Computed values

Q: What does ωB97X-D3(BJ) give for gaseous CFClBr (name: bromochlorofluoromethyl radical)?
A: The d(C–F) is 1.327 Å, the d(C–Cl) is 1.706 Å, the d(C–Br) is 1.874 Å, the angle Br-C-Cl is 118 deg, the angle Br-C-F is 114 deg and the angle Cl-C-F is 113 deg.